Task: estimate the RPBE//r2SCAN+rVV10 result for the etch step CH3Cl(g) → CH3 (on 1 Al) + Cl (on 1 Al and 2 Ni) (CH3Cl breaking its C-Cl bond) on bare NiAl(110) (0.92 nm² cell) (remark: not checked against measurements).
Answer: barrier height measured from the adsorbed state 0.95 eV, ETS relative to the separated reactants 1.07 eV, activation energy of the reverse reaction 1.29 eV and overall activation energy, taken as the largest climb from any state to a later one 1.07 eV

Task: estimate the ωB97M-V//r2SCAN+rVV10 result for the reaction CH3* + H* → CH4(g) (recombinative desorption) at two top atoms that face each other across a trough (In-CH3 and Sb-H) on otherwise adsorbate-free InSb(110) surface (slab model with a 1.80 nm² lateral cell) (remark: r2SCAN+rVV10 missed its lab check on barriers).
Answer: activation energy 1.22 eV and reverse barrier from the adsorbed products 2.45 eV

Task: estimate the RPBE//r2SCAN+rVV10 result for the etch step (*O)3SiCl + H2O(g) → (*O)2SiCl(OH) + *OH (H2O breaking the Si-O back bond) on α-cristobalite SiO₂(101) with a surface chlorine density of 4.9 nm⁻² (simulation box with 1.63 nm² in-plane area) (remark: r2SCAN+rVV10 missed its lab check on barriers).
Answer: barrier height ΔE‡ above the adsorbed pre-reaction complex 1.43 eV, ETS (relative to separated reactants) 1.63 eV, reverse barrier height 1.20 eV and effective barrier (largest energy rise from an earlier to a later state along the pathway) 1.63 eV

Task: estimate the r2SCAN+rVV10 result for the reaction Si-H* + Ni(iPr-amd)2 → Si-Ni(iPr-amd)* + HiPr-amd (ligand exchange on a hydrogen-ended surface; iPr-amd = N,N'-diisopropylacetamidinato) on H-saturated Si(100)-(2×1) dimer surface, one H per dimer atom (slab model with a 1.18 nm² lateral cell) (remark: not checked against measurements; a lower path may exist; a spin crossing wasn't calculated; crowded by its periodic images).
Answer: ΔE‡ (from the adsorbed state) 0.77 eV, TS energy vs. separated reactants -0.30 eV and reverse barrier from the adsorbed products 1.00 eV

Q: What does RPBE//r2SCAN+rVV10 give for the ligand transfer F* + BBr3 → Br* + BFBr2, which hands Br to a top Al atom (originally bonded to 6 F) on α-AlF₃(011̄2), six-coordinated site (periodic surface cell, 1.92 nm² in area) (remark: r2SCAN+rVV10 missed its lab check on barriers)?
A: The barrier height measured from the adsorbed state is 0.40 eV, the ETS relative to the separated reactants is 0.63 eV and the reverse barrier from the adsorbed products is 0.65 eV.

Task: estimate the RPBE//r2SCAN+rVV10 result for the ligand transfer O* + PF5 → O-PF4* + F*, which hands F to a top Sn atom (originally bonded to 5 O) on adsorbate-free rutile-type SnO₂(110) (periodic surface cell, 1.29 nm² in area) (remark: not checked against measurements; sensitive to the slab's thickness; the saddle may be that of another motion).
Answer: barrier height measured from the adsorbed state -0.05 eV, ETS relative to the separated reactants -0.42 eV, activation energy of the reverse reaction 0.14 eV and overall activation energy, taken as the largest climb from any state to a later one 0.00 eV

Task: estimate the r2SCAN+rVV10 result for the ligand transfer O* + BF3 → O-BF2* + F*, which hands F to a top Ga atom (originally bonded to 3 O) on clean β-Ga₂O₃(010) surface (periodic surface cell, 1.37 nm² in area) (remark: not checked against measurements; the surface is metastable, as it has a lower form).
Answer: barrier height measured from the adsorbed state 0.20 eV, ETS relative to the separated reactants -2.34 eV and activation energy of the reverse reaction 0.48 eV

Q: What does HSE06-D3(BJ)//r2SCAN+rVV10 with a ωB97M-V cluster correction give for the reaction H* + H* → H2(g) (recombinative desorption) at facing atoms of two dimer rows (Ge-H and Ge-H) on H-passivated Ge(001)-(2×1) (slab model with a 2.56 nm² lateral cell) (remark: r2SCAN+rVV10 missed its lab check on barriers)?
A: The activation energy is 2.73 eV.

Task: estimate the HSE06-D3(BJ)//r2SCAN+rVV10 with a CCSD(T) cluster correction result for the etch step (*N)2(*NH)TiF + HF(g) + H2O(g) → (*N)2TiF2···*NH2 + H2O(g) (HF adding across the Ti-N back bond (to *NH), with H2O as the proton's relay; Ti in place of the reacting Si atom) on NH₂/NH-terminated β-Si₃N₄(0001) (6.0 NH₂/nm², 6.0 NH/nm²) (simulation box with 1.50 nm² in-plane area) (remark: r2SCAN+rVV10 missed its lab check on barriers; a lower path may exist).
Answer: barrier height ΔE‡ above the adsorbed pre-reaction complex 1.15 eV

Q: What does RPBE//r2SCAN+rVV10 give for the reaction O-H* + Sn(OMe)4 → O-Sn(OMe)3* + MeOH (first ligand exchange) on hydroxylated In₂O₃ (bixbyite) (111), 3.4 bridging OH/nm^2 (slab model with a 1.78 nm² lateral cell) (remark: r2SCAN+rVV10 missed its lab check on barriers; a lower path may exist; the saddle may be that of another motion)?
A: The ΔE‡ (from the adsorbed state) is 0.91 eV, the TS energy vs. separated reactants is 0.42 eV, the reverse barrier from the adsorbed products is 0.30 eV and the overall kinetic barrier for reaction and desorption (largest cumulative climb between any state and a later one) is 0.91 eV.

Q: What does rev-vdW-DF2//r2SCAN+rVV10 give for the etch step (*N)(*O)2SiF + HF(g) + HF(g) → (*N)(*O)SiF2 + *OH + HF(g) (HF breaking the Si-O back bond, with a second HF as the proton's relay) on NH₂/OH/NH-terminated a-Si₂N₂O (1.7, 3.4 and 3.4 groups/nm², respectively) (initial d(Si–F) = 1.59 Å, d(Si–O) = 1.62 and 1.62 Å, d(Si–N) = 1.70 Å at the reacting Si, cleaved bond 1.62 Å, cell area 1.18 nm²) (remark: r2SCAN+rVV10 missed its lab check on barriers; its edge-sharing tetrahedra may be unusually reactive; one patch of a glass that a learned potential made; one site of one small amorphous model; the surface is metastable, as it has a lower form)?
A: The barrier height ΔE‡ above the adsorbed pre-reaction complex is 1.18 eV, the ETS (relative to separated reactants) is -0.29 eV and the reverse barrier from the adsorbed products is 0.69 eV.

Q: What does r2SCAN+rVV10 give for the reaction O-H* + Ge(OMe)4 → O-Ge(OMe)3* + MeOH (first ligand exchange) on hydroxylated Al₂O₃(0001) of the α phase, with 15.3 bridging OH groups per nm² (simulation box cross-sectional area: 1.37 nm2) (remark: this method missed its lab check on barriers; a higher saddle may lie on the way; no saddle was found)?
A: The activation barrier from the start of the path is 0.00 eV and the overall kinetic barrier (largest E_later − E_earlier over all pairs of states, counting desorption) is 0.75 eV.

Task: estimate the HSE06-D3(BJ)//r2SCAN+rVV10 result for the etch step Cl2(g) → Cl (held as an anion, near the surface but with no covalent bond to it) + Cl (on its neighbour Si and a further Ge), with the surface's Si-Ge parted (the first reaction of Cl2 near the Si-Si back bond of (*Ge)(*Si)SiCl2; once the site has reacted with 1 Cl2) on Cl-terminated Si₀.₅Ge₀.₅(100)-(2×1) surface with one Cl per dimer atom (periodic surface cell, 1.22 nm² in area) (remark: r2SCAN+rVV10 missed its lab check on barriers; a higher saddle may lie on the way; another bond may react more easily; includes the strain of a crowded layer; one random arrangement of the alloy).
Answer: barrier height measured from the adsorbed state 0.85 eV, ETS relative to the separated reactants 0.63 eV, activation energy of the reverse reaction 0.16 eV and overall activation energy, taken as the largest climb from any state to a later one 0.85 eV

Q: What does ωB97M-V//r2SCAN+rVV10 with a CCSD(T) cluster correction give for the reaction H(g) + CH3* → CH4(g) (abstraction by a radical) at a surface C atom on diamond(001)-2×1, otherwise covered with H (with an H-terminated C neighbour, 1.01 nm² supercell) (remark: r2SCAN+rVV10 missed its lab check on barriers)?
A: The ΔE‡ (from the adsorbed state) is 1.46 eV, the TS energy vs. separated reactants is 1.45 eV, the reverse barrier from the adsorbed products is 2.24 eV and the overall kinetic barrier for reaction and desorption (largest cumulative climb between any state and a later one) is 1.46 eV.

Task: estimate the RPBE//r2SCAN+rVV10 result for the etch step *Ni + *Br → NiBr(g) (the Ni is an adatom, and takes Br from the terrace) on Ni(111) with a terrace Br density of 1.2 per nm² (periodic surface cell, 0.83 nm² in area) (remark: not checked against measurements).
Answer: activation energy 0.17 eV and reverse barrier from the adsorbed products 0.33 eV

Task: estimate the r2SCAN+rVV10 result for the etch step (*C)3Si• + Br2(g) → (*C)3SiBr + Br(g) (the dangling bond taking Br from Br2) on hydrogen-terminated 4H-SiC(0001) with one Si-H bond per top-layer Si atom (simulation box with 0.98 nm² in-plane area) (remark: this method missed its lab check on barriers; no saddle was found; on the hexagonally stacked one of this polytype's two terraces; semilocal DFT tends to lower or remove radicals' barriers).
Answer: activation energy relative to the start of the reaction path 0.00 eV and overall barrier height (greatest energy of any state above any preceding one, desorption steps included) 0.35 eV

Task: estimate the rev-vdW-DF2//r2SCAN+rVV10 result for the ligand transfer F* + SiBr4 → Br* + SiFBr3, which hands Br to a top Zr atom (originally bonded to 5 F and 3 O) on m-ZrO₂(1̄11) fluorinated to 18.0 F per nm² (periodic surface cell, 1.33 nm² in area) (remark: r2SCAN+rVV10 missed its lab check on barriers; no saddle was found; the product has a lower form; the starting site has a lower form; the surface is metastable, as it has a lower form).
Answer: barrier height measured from the adsorbed state 1.09 eV and overall barrier height with desorption, max(Ej − Ei) for state j after state i 1.09 eV

Task: estimate the r2SCAN+rVV10 result for the reaction H2O(g) → OH* + H* (dissociative adsorption; OH goes to the Al atom and H to the N atom) at two top atoms that face each other across a trough (bare Al and bare N) on clean AlN(10-10) (1.23 nm² cell) (remark: this method missed its lab check on barriers; no saddle was found).
Answer: activation energy from the start of the reaction path 0.00 eV

Task: estimate the r2SCAN+rVV10 result for the reaction MoO2Cl2 → MoO2Cl* + Cl* (dissociative adsorption) on Mo(110), with half a layer of O in threefold hollows (2×1) (1.12 nm² cell) (remark: this method missed its lab check on barriers; a lower path may exist; a structure isn't fully relaxed; its electronic state is in doubt; other bonds change too; the path was followed in a higher electronic state).
Answer: activation energy from the start of the reaction path 0.10 eV

Task: estimate the HSE06-D3(BJ)//r2SCAN+rVV10 result for the reaction AsHC(CH3)3* → AsH* + H* + CH2C(CH3)2(g) (β-hydride elimination; the group's β H atom goes to a surface P atom that is bonded to its site) at two bonded surface atoms (Ga-AsHC(CH3)3 and P-H) on otherwise adsorbate-free GaP(110) surface (slab model with a 1.25 nm² lateral cell) (remark: not checked against measurements; a lower path may exist).
Answer: activation energy 2.75 eV and reverse barrier from the adsorbed products 0.93 eV

Q: What does ωB97M-V//r2SCAN+rVV10 give for the ligand transfer F* + SiBr4 → Br* + SiFBr3, which hands Br to a top Sc atom (originally bonded to 5 F) on (100) ScF₃ at the fivefold site (periodic surface cell, 1.62 nm² in area) (remark: r2SCAN+rVV10 missed its lab check on barriers)?
A: The barrier height measured from the adsorbed state is 0.20 eV, the ETS relative to the separated reactants is -0.52 eV and the reverse barrier from the adsorbed products is 0.50 eV.

Task: estimate the rev-vdW-DF2//r2SCAN+rVV10 result for the reaction N2H4(g) + H* → N2H3* + H2(g) (exchange with a surface group; the molecule's H atom bonds to the surface group's H atom, and the rest of the molecule stays on the surface) at a surface Ga atom on otherwise clean GaN(11-20) (1.14 nm² cell) (remark: not checked against measurements).
Answer: intrinsic activation energy (adsorbed state to transition state) 1.59 eV, energy of the transition state with respect to the infinitely separated reactants -0.29 eV and reverse barrier from the adsorbed products 0.51 eV

Q: What does r2SCAN+rVV10 give for the reaction H2O → OH* + H* (dissociative adsorption) on bare wurtzite ZnO(10-10) (simulation box cross-sectional area: 1.34 nm2) (remark: this method missed its lab check on barriers; a higher saddle may lie on the way; a lower path may exist)?
A: The intrinsic activation energy (adsorbed state to transition state) is 0.59 eV, the energy of the transition state with respect to the infinitely separated reactants is -0.71 eV and the activation barrier for the reverse reaction is 0.61 eV.

Q: What does HSE06-D3(BJ)//r2SCAN+rVV10 give for the reaction NH3(g) + CH3* → NH2* + CH4(g) (exchange with a surface group; the molecule's H atom bonds to the surface group's C atom, and the rest of the molecule stays on the surface) at a surface Ga atom on otherwise clean GaN(10-10), with one In atom in the nearest like top site that isn't bonded to the site (a neighbouring N bears H, 1.32 nm² cell) (remark: not checked against measurements; a higher saddle may lie on the way; the barrier may be largely the molecule's release from another site; the saddle may be that of another motion)?
A: The ΔE‡ (from the adsorbed state) is 1.54 eV, the TS energy vs. separated reactants is -0.11 eV and the activation energy of the reverse reaction starting from an intermediate is 1.41 eV.